Calculated properties

## La11MnNi3Ge6 [Cm, No. 8]
DFT (PBE) results
max. atomic spin moment ms: 3.190 μ_B

## ScGa2AlO6 [R3, No. 146], -2% biaxial strain in the (0001) plane
DFT (PBEsol) results
lattice strain Δd/d0 of the (0001) planes: 1.574 %